{"formula": "clean (0001) facet of Ru", "case": "reaction Ta(NMe2)5 → Ta(NMe2)4* + NMe2* (Ta(NMe2)5 = pentakis(dimethylamido)tantalum) at a full inhibitor layer of acetylacetone (enol) (bound by Hacac → C5H7O2* + ½ H2; 2.5 per nm²), less one molecule per cell,, 1.57 nm² supercell", "xc": "r2SCAN+rVV10", "remark": "not checked against measurements; a product has no bond to the surface, and might desorb", "final-state energy with products adsorbed, relative to reactants at infinite separation [eV]": 0.15}
{"formula": "Zr substituting for Hf at the 180° domain wall on (100) in ferroelectric orthorhombic (Pca2_1) Hf₀.₅Zr₀.₅O₂", "case": "wall preserving the tetragonal pattern and polar-layer registry, alternating cation layers stacked along c, defect of charge 0 at (0, 0, 0) in the nonpolar parent cell, one per 51 Å² of wall, oxygen shifting only within its metal tetrahedron as the wall advances", "xc": "r2SCAN on r2SCAN+rVV10 geometries", "remark": "not checked against measurements; the fixed cell favours places midway through a step; depends on the cell's width", "activation energy for the domain wall to step through the defect (easier direction) [eV]": 0.236, "harder-direction activation barrier for a domain-wall step across the defect [eV]": 0.237, "overall barrier to wall passage through the defect, lower-barrier direction [eV]": 0.299, "ΔE_barrier for the DW to pass the defect, overall, harder direction [eV]": 0.302}
{"formula": "a-Al₂O₃ with an OH site density of 7.2 sites/nm²", "case": "full inhibitor layer of butylphosphonic acid (bound by BuPO3H2 + OH* → PC4H10O3* + H2O), surface cell area 1.11 nm², 5.4 molecules nm⁻²", "xc": "r2SCAN+rVV10", "remark": "one patch of a glass that a learned potential made; some protons have moved; the slab has a lower form", "A_vdW/A_surface, with A_vdW the area covered by the molecules' van der Waals spheres": 1, "maximum pinhole diameter [Å]": 0.2, "mean h_top of the molecules, measured from the surface [Å]": 6.7}
{"formula": "Al₃Sc", "sg": "Pm3̄m", "case": "freestanding 0.71 nm (111) film, 3 layers of atoms, upper face decorated with ordered oxygen adatoms (3.5 nm⁻²), J ∥ [12̄1], T = 300 K", "xc": "PBEsol on rescaled r2SCAN geometries", "remark": "not checked against measurements", "width-normalized ballistic conductance [G₀/nm]": 3.18, "ballistic Landauer conductance per cross-sectional area G/A [×10¹⁵ S/m²]": 0.349, "ballistic conductance per area normalized to the bulk value": 0.615, "electrical conductivity normalized to the bulk value for the same constant relaxation time": 0.283, "G_bal/G_bal,clean along the same crystal direction": 1.05}
{"formula": "Ir₂P", "sg": "Fm3̄m", "xc": "r2SCAN with spin–orbit coupling", "remark": "not checked against measurements; the lattice has imaginary phonons at 295 K in one or more functionals", "spin-summed Fermi surface area [Å⁻²]": 32.5, "mean Fermi velocity v_F [×10⁵ m/s]": 10.5, "N(E_F) [states/(eV atom)]": 0.294}
{"formula": "Pt/TiN(100) (single adatom, bare surface)", "xc": "transition-state theory on r2SCAN+rVV10", "remark": "this method missed its lab check on barriers; the program warned about an electronic state", "per-path rate constant for hopping in the lowest-barrier direction at 25 °C [s⁻¹]": 2.1e+10, "per-path rate constant for hopping in the lowest-barrier direction at 100 °C [s⁻¹]": 4.7e+10}
{"formula": "CrB-type HfAl", "case": "r2SCAN cell and atomic positions, with b > c > a", "xc": "PBEsol + Boltzmann transport with a constant relaxation time", "remark": "the same calculation in r2SCAN missed its lab check on Hall coefficients for a constant mean free path; so anisotropic that a polycrystal's value can lie far from the mean", "initial slope dρ_H/dB of the ordinary Hall resistivity for B ∥ a at 295 K (negative if electron-like) [×10⁻¹⁰ m³/C]": 10.3, "low-field ordinary Hall constant at 295 K for a field applied along the b direction (positive if hole-like) [×10⁻¹⁰ m³/C]": 0.617, "ordinary Hall resistivity per unit field ρ_H/B at 295 K for weak B along c (negative for electron-like conduction) [×10⁻¹⁰ m³/C]": 1.06, "ordinary Hall effect (OHE) coefficient averaged over orientations at 295 K (weak field, negative for electrons) [×10⁻¹⁰ m³/C]": 3.98}
{"formula": "amorphous AlOF", "case": "reaction Al* + F* + Hhfac(g) → Al(hfac)* + HF(g) at a top Al atom (originally bonded to 4 F and 2 O), in a rebuilt form of the surface, 1.39 nm² cell", "xc": "r2SCAN+rVV10", "remark": "not checked against measurements; a state may be metastable; one site of one small amorphous model", "reaction energy of the ligand uptake step [eV]": -0.35}
{"formula": "LuNi₂Ge₂", "sg": "I4/mmm", "xc": "PBEsol + Boltzmann transport", "remark": "the same calculation in r2SCAN missed its lab check", "electron-phonon resistivity at 373 K along [100] [μΩ·cm]": 38.4, "ρ_c(373 K), phonon-limited [μΩ·cm]": 19.6, "direction-averaged phonon-limited resistivity at 373 K [μΩ·cm]": 29.1}
{"formula": "reaction SiCl₃F(a) → SiCl₂F(a) + Cl(a) on RhSi(011) in the MnP structure with Si termination (axes b < a < c)", "xc": "optB88-vdW//rev-vdW-DF2", "remark": "the same calculation in rev-vdW-DF2 missed its lab check; further bonds break past the saddle", "E_TS − E_IS, with the adsorbed reactant as initial state [eV]": 0.87, "E_TS relative to the gas-phase reactant [eV]": 0.33}
{"formula": "aqueous [VO(H2O2)(O2)(H2O)3]⁺", "case": "distorted pentagonal bipyramidal, singlet, ligand bound by 2 O and 1 OH, protonated at O and coordinated O; ligand, in any protonation state: peroxide", "xc": "ωB97M-V/SMD//B3LYP-D4 with no outer waters", "lowest Wiberg bond order from V to the ligand's O": 0.81, "highest Wiberg bond order from V to the ligand's O": 0.82, "Wiberg bond order from V to the ligand's OH": 0.22, "V–O(oxo) Wiberg bond order": 2.10, "smallest WBI between V and a coordinated water molecule": 0.19, "max Wiberg BO for V–aqua bonds": 0.35}
{"formula": "the aqueous half-reaction [Ir(OH)4(H2O)2] + H⁺ + e⁻ ⇌ [Ir(OH)3(H2O)3]", "xc": "r2SCAN-D4/SMD//B3LYP-D4 with 12 explicit outer waters", "remark": "the method's mean absolute error on like measurements is 0.30 V", "E⁰ vs. standard hydrogen electrode [V]": 0.49}
{"formula": "LiBi", "sg": "P4/mmm", "xc": "r2SCAN + Boltzmann transport with electron-phonon scattering", "remark": "this method missed its lab check", "electron-phonon resistivity at 295 K along [100] [μΩ·cm]": 9.63, "ρ_c(295 K), phonon-limited [μΩ·cm]": 24.6, "phonon-limited electrical resistivity at 295 K from the direction-averaged conductivity [μΩ·cm]": 12.1, "carrier mean free path of the electrons at 295 K, as the ρλ product over the electron-phonon resistivity [nm]": 8.11}
{"formula": "As₂Se₃", "sg": "C2/m", "case": "point defect Wᵢ", "xc": "r2SCAN+rVV10 with HSE06 band edges", "remark": "a lower state may be missing; spin-orbit coupling matters here, and is left out; less sure for a partly filled d or f shell; a charge may not be stable; an unsure finite-size correction; this method missed its lab check", "(4+/5+) thermodynamic transition level above the valence band edge [eV]": 0.03, "(4+/5+) thermodynamic transition level below the conduction band edge [eV]": 1.03}
{"formula": "h-BN", "sg": "P6₃/mmc", "case": "point defect P_{B}", "xc": "r2SCAN+rVV10", "distance between P and its nearest neighbor N in the +2 charge state [Å]": 1.58, "P off-site displacement, q = +2 [Å]": 0.75, "distance between P and its nearest neighbor N in the +1 charge state [Å]": 1.61, "P off-site displacement, q = +1 [Å]": 0.52, "distance between P and its nearest neighbor N in the 0 charge state [Å]": 1.69, "P off-site displacement, q = 0 [Å]": 0.64}
{"formula": "the aqueous conversion of [Ta(C2O4)(OH)4]⁻ (distorted octahedral, singlet, ligand bound by 2 carboxyl O) to [Ta(C2O4)(OH)4(H2O)]⁻ (pentagonal bipyramidal, singlet, ligand bound by 2 carboxyl O)", "case": "balanced by liquid water; ligand, in any protonation state: oxalate", "xc": "LC-ωPBE-D3(BJ)/SMD//B3LYP-D4 with no outer waters", "remark": "not checked against measurements", "standard Gibbs energy change (ΔG°, 25 °C) [kJ/mol]": 32.4}
{"formula": "gas-phase reaction [MoH4]2 → 2 MoH4", "xc": "a collision-limit estimate on r2SCAN-D4//PBE0-D3(BJ)", "remark": "not checked against measurements", "upper-bound log10 k(p→∞) at 200 °C, with k in s⁻¹": -7.9, "upper-bound log10 k(p→∞) at 300 °C, with k in s⁻¹": -3.7, "upper-bound log10 k(p→∞) at 400 °C, with k in s⁻¹": -0.7}
{"formula": "low-density a-SiO₂", "case": "one Xe atom, bottleneck of one cell, ring = 9 Si + 9 O, d(bottleneck center–nearest atom) = 2.69 Å in the unperturbed host, guest–host d_min = 3.06 Å for Xe···O", "xc": "PBE0-D3(BJ) on r2SCAN+rVV10 geometries", "remark": "not checked against measurements; the glass is a bond-switching model; the top is approximate, as no saddle converged", "E_a for permeation (highest transition state on the easiest route through the glass vs. the free gas) [eV]": 0.28, "diffusion activation energy E_D (maximum along the most favourable pathway through the glass, measured from the most stable site) [eV]": 0.67}
{"formula": "Ca-substituted polar orthorhombic Hf₀.₂₅Zr₀.₇₅O₂ with Ca on 3.12% of cation sites and 1.56% of the O sites vacant to compensate it", "case": "no applied stress, random alloy modelled by one Zr₂₄Hf₇CaO₆₃ SQS, single-domain, axis convention: 1 the longest axis, 3 parallel to P on the fluorite-referenced branch", "xc": "PBEsol", "remark": "not checked against measurements", "elastic tensor component C44 [GPa]": 79, "elastic tensor component C55 [GPa]": 78, "elastic tensor component C66 [GPa]": 111}
{"formula": "bare Au(111)", "case": "ordered monolayer of the carboxylic acid C19H38O2 (R-COOH → RCOO* + ½ H2, R = octadecyl), 4.58 molecules per nm², 1 per cell", "xc": "BEEF-vdW on rev-vdW-DF2 geometries", "remark": "this kind of calculation missed its lab check; such changes were mostly too negative; without the herringbone reconstruction", "overlayer-induced change in work function ΔW [eV]": -0.60}
{"formula": "aqueous [Si(C6H6O7)(OH)2(H2O)]", "case": "trigonal bipyramidal, singlet, ligand bound by 1 alcohol O and 1 carboxyl O, protonated at carboxyl O ×2; ligand, in any protonation state: citrate", "xc": "B3LYP-D4/C-PCM with no outer waters", "bond length from Si to the ligand's alcohol O [Å]": 1.679, "silicon–carboxyl oxygen bond length [Å]": 1.788, "Si–OH bond length [Å]": 1.644, "silicon–water bond length [Å]": 1.915}
{"formula": "Sn on Ga's site near the interface of amorphous SiO₂ on amorphous InGaZnO₄ (model 2)", "case": "depth in a-InGaZnO₄ = 3.9 Å, relative to interface 1", "xc": "r2SCAN", "remark": "one site in one model; shallow levels aren't counted", "thermodynamically stable charge state for all Fermi levels in the gap of amorphous InGaZnO₄ [e]": 1}
{"formula": "amorphous indium gallium zinc oxide with an atomic ratio of In:Ga:Zn = 3:1:2", "case": "O atom (bonded to 1 In and 2 Ga; 2.87 Å from the defect) at an O vacancy holding two H (charge 0; as two H on metals; the missing O was bonded to 2 In, 1 Ga and 1 Zn; nearest metals In at 2.1 Å, In at 2.1 Å, Ga at 2.3 Å, Zn at 2.8 Å and Ga at 3.3 Å)", "xc": "r2SCAN", "remark": "not checked against measurements; a learned potential made the glass; includes a lasting rearrangement of the glass; with the core hole its sign may differ", "initial-state O 1s core-level shift (CLS) from the mean O binding energy in the defect-free film [eV]": 0.40, "O 1s binding energy shift without final-state effects, relative to the same atom in the absence of the defect [eV]": 0.12}
{"formula": "Si-I", "case": "Oᵢ-Au_{Si} complex, charge 0, spin 1/2, about Cs symmetry, nucleus: Si with 3 Si at 2.33 to 2.36 Å and 1 Au at 2.42 Å, with the most spin, mean of 2 alike", "xc": "r2SCAN on HSE06 geometries", "integrated spin magnetization in the atom's Voronoi volume [electrons]": 0.175}
{"formula": "Y-substituted polar orthorhombic Hf₀.₅Zr₀.₅O₂ with Y on 12.5% of cation sites and 3.12% of the O sites vacant to compensate it", "case": "(001) film, +2% biaxial strain, one Hf₁₄Zr₁₄Y₄O₆₂ SQS", "xc": "r2SCAN+rVV10", "cell volume normalised by the number of cation sites [Å³]": 35.16, "d_polar, anion average, referenced to fluorite sites [Å]": 0.230, "σ_∥ (mean in-plane stress, tensile positive) [GPa]": 7.6}
{"formula": "Σ9 [11̄0] (11 11 1̄)/(1̄1̄1) ATGB in fcc Al", "xc": "r2SCAN", "remark": "this method missed its lab check", "grain boundary formation energy [J m⁻²]": 0.612, "boundary excess volume V_xs per unit area [Å]": 0.43}
{"formula": "wurtzite ZnO", "sg": "P6₃mc", "case": "point defect Se_{O}, charge +1, spin 1/2, about C1 symmetry, nucleus: O with 4 Zn at 1.95 to 1.99 Å, 3.29 Å from the atom with the most spin", "xc": "PBEsol on HSE06 geometries", "¹⁷O A_iso [MHz]": -4.00, "oxygen-17 anisotropic hyperfine constant b, defined by A∥ = a + 2b [MHz]": -4.96, "¹⁷O C_Q [MHz]": -0.92, "integrated spin magnetization in the atom's Voronoi volume [electrons]": 0.032}
{"formula": "Zn+Mo co-substituted AlN in the zinc blende structure (cation site fractions: Zn 12.5%, Mo 4.17%)", "case": "σ = 0, single SQS configuration, Al₄₀Zn₆Mo₂N₄₈", "xc": "PBEsol", "remark": "not checked against measurements", "relative energy with respect to the wurtzite phase [meV per formula unit]": 23.5}
{"formula": "reaction MoH2Cp2(g) + 6 O3(g) → Mo(s) + 8 CO2(g) + 2 CO(g) + 6 H2(g)", "xc": "rev-vdW-DF2", "remark": "this method missed its lab check, putting depositions too far uphill", "electronic energy change of the reaction, ΔE [eV]": -41.95, "ΔG_rxn (200 °C, each gas at 1 bar) [eV]": -48.34, "ΔG_rxn (300 °C, each gas at 1 bar) [eV]": -49.52, "ΔG_rxn (400 °C, each gas at 1 bar) [eV]": -50.70}
{"formula": "NaCl-type YSb", "case": "r2SCAN-relaxed structure", "xc": "LAK + Boltzmann transport with a constant mean free path", "remark": "the same calculation in r2SCAN missed its lab check; without dispersion, so weakly bound layers or chains may lie too far apart; the mean Hall coefficient's sign depends on the scattering that is assumed", "ordinary R_H at 295 K (low-field limit, negative if electron-like) [×10⁻¹⁰ m³/C]": -10.6}
{"formula": "reaction MoI4* + SiH3* → MoI3* + SiH3I* on Si-terminated hexagonal MoSi2(10-11)", "xc": "harmonic transition-state theory on RPBE//rev-vdW-DF2", "remark": "the surface itself rearranges; close to its periodic image, so may depend on the cell's size; only an estimate, as no saddle converged; further bonds break past the saddle", "base-10 logarithm of the per-site forward rate constant in s⁻¹ at 200 °C and unit coverages": -1.9, "base-10 logarithm of the per-site forward rate constant in s⁻¹ at 300 °C and unit coverages": 0.6, "base-10 logarithm of the per-site forward rate constant in s⁻¹ at 400 °C and unit coverages": 2.4, "log10 of the backward rate constant in site⁻¹ s⁻¹ at 300 °C and unit coverages": 1.4}
{"formula": "cubic diamond (C)", "case": "Ge_{C}-B_{C} complex, +1 charge state, C_3v configuration", "xc": "PBEsol at r2SCAN's lattice", "average distance between the defect B atom and 3 neighboring C atoms [Å]": 1.527}